Formula & Symmetry & Method & Remark & Photon energy at which absorption reaches 1 per μm [eV] \\
\hline
gamma-palladium(II) chloride & P2$_{1}$/c, #14 & an independent-particle absorption spectrum (r²SCAN+rVV10, shifted to HSE06's gap) & by direct transitions alone, 0.64 eV above the indirect gap & 2.73 \\